Al3P2As [P3m1] (-0.8% (0001) biaxial strain) was studied in DFT (PBEsol), where its strain along the (0001) plane normal equals 0.450 %.

Ti3W2Al11 [P4mm] was studied in DFT (PBE), where its density of states within about 0.4 eV of the Fermi energy equals 0.402 states/eV per atom.

Within DFT (PBE), Sn2HfBa3S9 [Cmmm] (in the Pb3HfSn2S9 lattice) (remark: doubtful) is found to have a density of states within about 0.4 eV of the Fermi energy of 0.223 states/eV per atom.

Within DFT (r2SCAN), GaInO3 [C2/m] (at p = 4 GPa) is found to have a longest O bond length in the first coordination shell of 2.356 Å and a ΔV/V_0 of -2.414 %.

NbTa3C4 [Cmmm] (+1% (001) biaxial strain) was studied in DFT (PBEsol), where its V/N equals 11.1 Å³ per atom.

Cu4Ni [R-3m] (ε_[0001] = -1.2%, uniaxial) was studied in PET-OMat-S (machine-learned potential), where its V/N equals 11.5 Å³ per atom.

Within DFT (LDA), L10 NiFe [P4/mmm] (-1% biaxial strain in the (001) plane) is found to have a density of states within about 0.2 eV of the Fermi energy of 0.693 states/eV per atom, a mean Fermi velocity ⟨v_F⟩ of 4.109 10⁵ m/s, a spin polarisation of the electronic states near the Fermi level of -16.91 % and a largest local spin magnetic moment μ_spin of 2.375 μB. When unstrained Fe0.5Ni0.5 (alloy, Fm-3m) is measured, the ordered moment is 2.54 μB (single crystal, for Fe, 300 K, disordered, neutron scattering).

Within hybrid DFT (HSE06), Sr6CN2Se [P4/mmm] is found to have a theoretical smallest direct gap of 0.496 eV.